{"compound": "gas-phase reaction Ru(chd)(CO)2 + Si(NH2)(OSiH3)3 → RuH(NHSi(OSiH3)3)(chd)(CO)2", "system": "second reactant: a molecular model of an amino group on oxide; surface modeled: silicon oxynitride; chd: 1,3-cyclohexadiene", "method": "ωB97X-D3(BJ)", "remark": "a species has a lower, rearranged form; the path may end in a higher isomer of the product", "H···N separation in the product after cleavage of this bond [angstrom]": 3.67, "product Mayer bond order for the broken hydrogen–nitrogen bond": 0.02, "distance between the newly bonded Ru and H atoms in the product [angstrom]": 1.60, "Mayer bond order between the newly bonded Ru and H atoms in the product": 0.76, "distance between the newly bonded Ru and N atoms in the product [angstrom]": 2.14, "Mayer bond order between the newly bonded Ru and N atoms in the product": 0.58}
{"compound": "rutile SnO2", "space_group": "P42/mnm", "system": "Ca on Sn's site", "method": "r²SCAN with HSE06 band edges + a polaron self-interaction correction", "ZPL (e⁻ capture at q = -1) [eV]": 1.35, "Franck-Condon shift d_FC for capture of an electron by a center of charge -1 [eV]": 1.05, "mean energy of the phonons coupled to electron capture by a center of charge -1 [meV]": 52, "S (Huang–Rhys, lower bound) for e⁻ capture at q = -1": 20.3, "classical ΔE_b for nonradiative electron capture at charge -1 [eV]": 0.02}
{"compound": "a-InGaZnO₄ (cooling rate 270 K/ps)", "system": "O atom (bonded to 3 In and 1 Ga; 3.48 Å from the defect) at an O vacancy (charge +2; the missing O was bonded to 2 In and 1 Ga; nearest metals In at 2.6 Å, In at 2.6 Å, Zn at 2.8 Å, In at 2.9 Å and Ga at 3.1 Å)", "method": "r2SCAN", "remark": "not checked against measurements; a learned potential made the glass; without the cell's charged background, about 0.2 eV higher per unit of positive charge; with the core hole its sign may differ", "initial-state ΔBE(O 1s) vs. the O mean in the defect-free film [eV]": 0.49, "initial-state O 1s core-level shift (CLS) from the same atom's binding energy in the pristine structure [eV]": 0.09}
{"compound": "gas-phase dissociative electron attachment e⁻ + SiMe3Et → SiMe3⁻ + C2H5", "method": "PBE0-D3(BJ)//ωB97X-D3(BJ)", "remark": "not checked against measurements", "thermochemical onset at 0 K [eV]": 2.86}
{"compound": "magnesium oxide (MgO)", "system": "phosphorus atom occupying an oxygen lattice site, q = -1", "method": "r2SCAN", "avg. Bader charge (6 Mg sites, 2.3 Å from defect center) [e]": 1.64, "avg. Bader charge (9 O sites, 3.1 Å from defect center) [e]": -1.67}
{"compound": "fluorine incorporated in place of oxygen in an amorphous In-Zn-O network (In-to-Zn ratio of 1 to 3)", "system": "oxygen position formerly bound to zinc at 1.95, 1.99 and 2.04 Å and indium at 2.08 Å, Fermi level at the bottom of the conduction band, relative to half a molecule each of F₂ and O₂", "method": "HSE06 (relaxed in HSE06)", "remark": "a learned potential made the glass; not checked against measurements; one site in one model; may include the glass's own relaxation", "formation energy at charge +1 [eV]": -0.87}
{"compound": "Cl/Mo(110) with 14.3 Cl atoms nm⁻² adsorbed on the originally clean surface", "system": "reaction HCl(g) → Cl(surface) + 1/2 H2(g), cell area 0.84 nm²", "method": "rev-vdW-DF2//r²SCAN+rVV10", "remark": "r2SCAN+rVV10 missed its lab check; a rebuilt layer, which a real surface needn't reach", "mean reaction energy between zero coverage and this coverage [eV]": -1.21}
{"compound": "(Mg, Ti)-codoped w-AlN with Mg on 16.7% and Ti on 16.7% of cation sites", "system": "(0001) thin film under +3% biaxial strain, one quasirandom Al₃₂Mg₈Ti₈N₄₈ supercell, monodomain state", "method": "r²SCAN+rVV10", "remark": "not checked against measurements", "piezoelectric stress coefficient e31 [C/m2]": -0.47, "piezoelectric stress coefficient e15 [C/m2]": -0.05, "e31,f [C/m2]": -2.92}
{"compound": "alpha-quartz SiO2", "space_group": "P3221", "system": "As on Si's site next to N on O's site, in its lowest form at each charge", "method": "r2SCAN", "remark": "not checked against measurements", "minimum principal component of the elastic dipole tensor for q = 0 (positive = expansive) [eV]": -1.7, "median of the three elastic dipole tensor eigenvalues for the defect with charge 0 (positive when the crystal tends to expand) [eV]": -0.5, "maximum eigenvalue of the elastic dipole tensor P_ij for q = 0 (positive = expansive) [eV]": 2.7}
{"compound": "HNMe2 adsorbed on Ir(111), with a quarter layer of O in fcc hollows (2×2)", "system": "not dissociated, surface concentration 0.98E14 cm-2", "method": "rev-vdW-DF2", "remark": "not checked against measurements", "adsorption energy, negative when adsorption is favourable [eV]": -1.61}
{"compound": "gas-phase EI fragmentation pathway BH₃(OH₂) + e⁻ → BH₂(OH₂) + H⁺ + 2e⁻", "method": "CCSD(T)//ωB97X-D3(BJ)", "remark": "not checked against measurements", "thermochemical onset at 0 K [eV]": 17.98}
{"compound": "single-layer GeSe with the SnS-type structure", "system": "under +2% biaxial strain, relaxed from a polar initial structure", "method": "r2SCAN", "remark": "not checked against measurements", "armchair-direction cell parameter [angstrom]": 4.848, "unit-cell length along the zig-zag direction [angstrom]": 3.828, "vertical centre-to-centre distance between the highest and lowest atoms [angstrom]": 2.60, "polar metal displacement (armchair direction) [angstrom]": 0.708, "in-plane 2D polarization [pC/m]": 500, "effective charge from the dipole moment per metal atom divided by its polar displacement [e]": 4.1}
{"compound": "rhombohedral antimony telluride", "space_group": "R-3m", "system": "oxygen atom occupying a tellurium lattice site, Wyckoff position 6c, coordinated by 3 Sb at an average distance of 3.00 Å", "method": "r²SCAN+rVV10", "net atomic charge of O from Bader analysis, defect charge state 0 [e]": -1.22}
{"compound": "the reaction SiF3CH3* → SiF2CH3* + F* on Si-terminated tetragonal WSi2(112)", "method": "harmonic transition-state theory on rev-vdW-DF2", "remark": "this method missed its lab check on barriers", "200 °C forward rate constant, log10(k/s⁻¹)": 1.9, "300 °C forward rate constant, log10(k/s⁻¹)": 3.7, "400 °C forward rate constant, log10(k/s⁻¹)": 4.9, "log10 of the backward rate constant in site⁻¹ s⁻¹ at 300 °C and unit coverages": -3.2, "log10 of the reactive sticking probability at 300 °C": -9.5}
{"compound": "amorphous InGaZnO_x (In/Ga/Zn molar ratio 1/3/2)", "system": "Ga atom (neighbours O at 1.83, 1.84, 1.88 and 1.88 Å; nearest metal Zn at 2.85 Å), melt-quench model no. 1, without defects", "method": "r²SCAN ΔSCF", "remark": "not checked against measurements; a learned potential made the glass", "Ga 2p chemical shift in binding energy, referenced to the average of all Ga sites in the defect-free film [eV]": 0.11}
{"compound": "reaction of Ti(C₆H₆)₂(g) with Si₂H₆(g) to give TiSi₂(s), 2 C₆H₆(g) and 3 H₂(g)", "method": "r²SCAN+rVV10//rev-vdW-DF2", "remark": "this method missed its lab check, putting depositions too far uphill", "reaction energy (electronic) [eV]": -1.93, "thermodynamic driving force as ΔG of reaction at 200 °C, each gas at 1 bar [eV]": -3.57, "thermodynamic driving force as ΔG of reaction at 300 °C, each gas at 1 bar [eV]": -3.88, "thermodynamic driving force as ΔG of reaction at 400 °C, each gas at 1 bar [eV]": -4.21}
{"compound": "oxygen vacancy with incorporated nitrogen near the interface between amorphous Al₂O₃ and the amorphous InGaZnO₄ beneath it", "system": "within non-crystalline InGaZnO₄, 2.4 Å from interface no. 1", "method": "HSE06", "remark": "one site in one model; the glass itself may hold the carrier; includes a wider rearrangement of the stack; this method missed its lab check", "(+1/-1) charge transition level above the VBM of amorphous InGaZnO₄ [eV]": 1.89}
{"compound": "silicon (Si)", "system": "complex formed by an interstitial carbon atom and a substitutional boron atom, charge 0, spin 1/2, about C2v symmetry, nucleus: Si with 1 C at 1.87 Å and 3 Si at 2.34 to 2.44 Å, 1.87 Å from the atom with the most spin, mean of 2 alike", "method": "DD-PBE0 on HSE06 geometries", "remark": "the isotropic part lacks core polarization", "²⁹Si a_iso [MHz]": 22.8, "A_dip(²⁹Si) (A∥ = A_iso + 2A_dip) [MHz]": 0.45}
{"compound": "gas-phase dissociation ZrCl4(NHMe2) → ZrCl3(NHMe2) + Cl", "method": "B2GP-PLYP-D3(BJ)//ωB97X-D3(BJ)", "remark": "not checked against measurements", "bond dissociation energy at 0 K [eV]": 4.79}
{"compound": "electron-attachment-induced fragmentation of vapor-phase ICN into CN⁻ and neutral I", "system": "parent molecule: cyanogen iodide", "method": "B2GP-PLYP-D3(BJ)//ωB97X-D3(BJ)", "remark": "not checked against measurements", "thermochemical onset at 0 K [eV]": -0.55}
{"compound": "amorphous InGaZnO_x (In/Ga/Zn molar ratio 2/2/1)", "system": "98 O atoms, melt-quench model no. 4, without defects", "method": "HSE06 on r²SCAN geometries", "remark": "such values missed their lab check; a learned potential made the glass", "all-site mean magnitude of C_Q (e²qQ/h) for ¹⁷O [MHz]": 4.23, "average absolute ¹⁷O NQCC (C_Q) across the 61 sites bonded to 3 metal cations [MHz]": 5.02, "average absolute ¹⁷O NQCC (C_Q) across the 37 sites bonded to 4 metal cations [MHz]": 2.94}
{"compound": "beta-silicon nitride", "space_group": "P6₃/m", "system": "complex formed by an interstitial hydrogen atom and a phosphorus atom occupying a silicon lattice site, charge +1, spin 1/2, about C1 symmetry, nucleus: P with 4 N at 1.65 to 1.66 Å, part of the defect, 3.11 Å from the atom with the most spin", "method": "r²SCAN on HSE06 geometries", "remark": "this charge is never the stable one", "Voronoi spin population of the atom [electrons]": 0.002}
{"compound": "amorphous In-Ga-Zn oxide (In:Ga:Zn = 1:1:2)", "system": "O atom (bonded to 1 In and 3 Zn; 3.39 Å from the defect) at an O vacancy (charge 0; the missing O was bonded to 1 Ga and 3 Zn; nearest metals Ga at 1.4 Å, Zn at 1.7 Å, Zn at 2.0 Å, Zn at 2.2 Å and In at 2.9 Å)", "method": "LAK on r²SCAN geometries", "remark": "such values missed their lab check; a learned potential made the glass", "¹⁷O C_Q [MHz]": -2.60}
{"compound": "gaseous TaCl2(OEt)", "system": "name: dichloro(ethoxo)tantalum", "method": "ωB97M-V//ωB97X-D3(BJ)", "Ta 5d character of the excess-electron orbital in the relaxed anion [%]": 50, "Ta 6s character of the excess-electron orbital in the relaxed anion [%]": 42, "proportion of the added electron's orbital lying outside the occupied shells of the free atoms at the optimized anion geometry [%]": 5, "root-mean-square radius of the excess electron's orbital at the optimized anion geometry [angstrom]": 2.0}
{"compound": "theta-Al₂O₃ (001) slab model (space group C2/m, 6 cation layers, no substrate)", "system": "2×1 slab supercell, top and bottom each binding 2 H₂O per 34 Å² cell, (hkl) in the 11.8 × 2.9 × 5.6 Å setting", "method": "r²SCAN+rVV10", "remark": "this method missed its lab check", "E_surf (mean of both faces, relative to the crystal and free H2O at 0 K) [J/m^2]": -0.17, "E_ads per H₂O on the clean slab (negative if exothermic) [eV]": -3.087}
{"compound": "clean Si0.5Ge0.5(001)-2×1", "system": "band of the antisymmetric As-H stretch of AsH2 bonded to Si (one mode per cell) at the reacting site after the step AsH3(g) → AsH2* + H* (at the two atoms of one dimer (bare Si and bare Si)), simulation cell of 2.5 nm²", "method": "rev-vdW-DF2", "remark": "the product may have lower forms", "average length of the stretching bonds [angstrom]": 1.539}
{"compound": "short-circuited Al(001)/PbZr₀.₅Ti₀.₅O₃(001)/Al(001) capacitor with a tetragonal P4mm film", "system": "17 cation planes thick, ending in PbO, ordered alloy, fcc Al strained to fit the film, abrupt single-domain model", "method": "PBEsol on r²SCAN+rVV10 geometries", "remark": "not checked against measurements; an electrode reconstructed", "through-thickness electric field in the film (positive along P, negative against it) [MV/cm]": -1.9}
{"compound": "isolated neutral Ne–S atom pair", "system": "state: lowest found, energy reference: free atoms", "method": "scalar-relativistic Hartree-Fock", "remark": "not checked against measurements", "potential energy of interaction with the atoms 2.4 Å apart [eV]": 0.405, "potential energy of interaction with the atoms 2.6 Å apart [eV]": 0.202, "potential energy of interaction with the atoms 2.8 Å apart [eV]": 0.100}
{"compound": "gaseous Ti(iBu)Cl3", "method": "PBE0-D3(BJ)", "electric dipole moment [D]": 2.90, "HOMO energy level [eV]": -8.06, "calculated ΔE_HOMO-LUMO [eV]": 5.13, "ZPVE [kJ mol⁻¹]": 327.0, "S°_298 [J/(mol K)]": 457, "harmonic frequency of the mode with the highest IR intensity [cm⁻¹]": 482}
{"compound": "niobium disilicide (NbSi₂)", "space_group": "P6₂22", "system": "randomly placed interstitial O atoms, defect-to-lattice-site ratio 5.8:100", "method": "PBEsol", "d_min(O–O) [angstrom]": 2.35, "minimum O–Nb nearest-neighbor distance [angstrom]": 2.04, "minimum O–Si nearest-neighbor distance [angstrom]": 1.65, "d_min(Nb–Nb) [angstrom]": 3.04, "minimum Nb–Si nearest-neighbor distance [angstrom]": 2.34, "d_min(Si–Si) [angstrom]": 2.30}
{"compound": "hydroxylated wurtzite ZnO(10-10), with 3.0 terminal OH, 3.0 bridging OH and 3.0 H2O per nm²", "system": "surface Zn atom (bonded to 4 O; 1.6 Å below the surface's top heavy atom; one of 8 alike)", "method": "PBEsol ΔSCF on r²SCAN+rVV10 geometries", "remark": "its calibration, in a metal, may not carry over", "vacuum-referenced Zn 2p3/2 core-level binding energy calibrated against one experimental peak [eV]": 1025.88}
{"compound": "bare RuAl (110) substrate", "system": "C atom (in C14H17Ru; bonded to H, 2 C and Ru; one of 4 alike) of reacted Ru(EtCp)2 (split into C14H17Ru (on Al and Ru) and H (on Ru)), coverage 1.00 × 10¹⁴ cm⁻²", "method": "PBEsol ΔSCF on r²SCAN+rVV10 geometries", "remark": "not checked against measurements; other products may be lower", "shift in carbon 1s binding energy from that of carbon bonded to H, 2 C and Ru in gaseous bis(ethylcyclopentadienyl)ruthenium, 1.43, 1.43 and 2.18 Å from its non-hydrogen neighbors, once the adsorbate-free surface's work function is added [eV]": -0.87}